PBE gives MgFeS₂O₈ (C2/m) (superlattice with a 1 + 1 repeat) a density of 3.213 g/cm³, a mean distance to the nearest neighbour of 1.574 Å, a lattice constant a of 8.056 Å, a lattice constant b of 5.268 Å, a lattice constant c of 6.635 Å and a β of the conventional cell of 91.59 °.

HSE06@PBE gives a nanosheet of molybdenum ditelluride (double layer, interlayer rotation 180°, Te at the Mo top site) a calculated band gap of 1.38 eV.

PBEsol gives palladium diarsenide (C2/c) an elastic Debye temperature of 300.1 K.

PBEsol predicts that MnCoCuAl (P4mm) (remark: not the ground state) has a magnetic moment of 1.10 μB per atom.

HSE06 predicts that a sheet of Ge2SbBiSe5 (remark: doubtful) has an electron affinity of 4.62 eV.

PBEsol predicts that HfVO4 (Cmmm) (1 + 1 superlattice) has a formation energy of -2.84 eV per atom.

EAM (force field) predicts that Ta₂WCo (Fm3̄m) has a volume of 16.0 Å³ per atom.

PET-OMAD-S (machine-learned potential) predicts that CsKPtC2 (P2/c) (2 + 2 superlattice) has a formation energy of -0.04 eV per atom.

LDA predicts that MgCdZn₂S₄ (P3m1) (superlattice with a 1 + 1 repeat) has a formation energy of -0.96 eV per atom.

HSE06@PBE predicts that a nanosheet of InGaTe₂ (double layer, interlayer rotation 180°, Te at the In top site) (remark: doubtful) has an electron affinity of 4.02 eV.

revPBE+D3(BJ) gives a nanosheet of gallium(II) selenide (two monolayers stacked with a 180° twist, selenium over hollow sites) an electron affinity of 3.76 eV.

rSCAN gives TiWCo₄Al₂ (P4/mmm) (superlattice with a 2 + 2 repeat) (remark: doubtful: it includes the strain energy of another functional's geometry) a formation energy of -0.35 eV per atom.

PBE gives CrMoN₂ (P3̄m1) (remark: doubtful) a calculated band gap of 0.00 eV.

HSE06@PBE gives a nanosheet of platinum(IV) oxide (bilayer, 180° twist, O above subsurface O) a calculated smallest direct gap of 3.582 eV.

PET-OMAD-S (machine-learned potential) predicts that Ag₂Cu₄SnAu (P3m1) (superlattice with a 1 + 1 repeat) has a bulk modulus of 115 GPa.

PBEsol predicts that ErSc (P6̄m2) has a lattice constant a of 3.356 Å, a lattice constant c of 5.394 Å, a density of 6.698 g/cm³, a mean distance to the nearest neighbour of 3.321 Å and a mean distance from Er to its 12 nearest neighbours of 3.338 Å.

optB88-vdW predicts that a sheet of SnS2 (two layers, turned 180°, S over a deeper S) has a calculated band gap of 1.36 eV.

AM05 gives HfTiSi₂O₈ (Cmmm) (superlattice with a 1 + 1 repeat) a hole mass (harmonic mean over directions) of 1.781 m_e.

PBE predicts that yttrium niobate (I4̄m2) has a hole mass (harmonic mean over directions) of 2.829 m_e.

MACE-MPA-0 (machine-learned potential) gives Nb₂CN (Pmm2) a volume of 11.3 Å³ per atom.

HSE06@PBE gives a nanosheet of lead(II) chloride (bilayer, 0° twist, Cl atop Cl) an ionization energy of 8.06 eV.

PET-OMAD-S (machine-learned potential) predicts that WGeSi (I4mm) has an elastic constant C44 of 152.9 GPa and a highest zone-centre vibration of the computed cell of 355.4 cm⁻¹.

PBE+D3(BJ) gives a nanosheet of indium monotelluride a lattice constant a of 4.294 Å, a mean distance to the nearest neighbour of 2.816 Å and a height between the outermost atoms of 5.597 Å.

PBE+D3(BJ) predicts that a nanosheet of InGaSeTe (double layer, interlayer rotation 180°, Te at the In top site) has a lattice constant a of 4.055 Å, a mean distance to the nearest neighbour of 2.648 Å, a height between the outermost atoms of 13.59 Å and a spacing of the two layers' centres of 8.387 Å.